Compound  Symmetry  System  Method  Remark  Result
D03 Ta3W  Fm-3m  -  DFT (r2SCAN)  -  lattice constant a 6.526 Å; density 17.36 g/cm³; mean distance to the nearest neighbour 2.826 Å; shortest distance between two atoms 2.826 Å
GaSnInTe3  Fmm2, No. 42  -  DFT (r2SCAN)  doubtful: the k-mesh, or the interpolation on it, may be too coarse  lattice constant a 6.175 Å; lattice constant b 6.155 Å
ZnCs2P2Se6  P-1, No. 2  Al_Zn center, 1 in 4  DFT (r2SCAN)  -  lattice constant a 7.827 Å; lattice constant b 7.845 Å; lattice constant c 12.87 Å; mean distance from the doped site to its 4 nearest neighbours 2.412 Å; change in volume per atom 0.579 %
Hg3Zn2Te5  F222  I substituting for Te (site 2 of 3), 1 in 15  DFT (r2SCAN)  -  lattice constant a 6.390 Å; lattice constant b 6.384 Å; lattice constant c 32.62 Å; mean distance from the doped site to its 4 nearest neighbours 3.136 Å; change in volume per atom 2.181 %
NiFe2Mn  P4mm, No. 99  -  DFT (PBEsol)  doubtful  lattice constant a 2.432 Å; lattice constant c 7.021 Å; density 9.014 g/cm³; mean distance to the nearest neighbour 2.420 Å; shortest distance between two atoms 2.408 Å
VZrI6  P-31m, No. 162  -  r2SCAN+D3(BJ)  not the ground state  lattice constant a 7.220 Å; lattice constant c 6.751 Å
L12 GaFe3  -  Mo_Ga center, 1 in 8  DFT (r2SCAN)  doubtful  lattice constant a 3.647 Å; mean distance from the doped site to its 12 nearest neighbours 2.614 Å; change in volume per atom 0.475 %
MoNbTa2Se8  Imm2, No. 44  -  r2SCAN+rVV10  -  lattice constant a 3.422 Å; lattice constant b 25.93 Å; lattice constant c 5.931 Å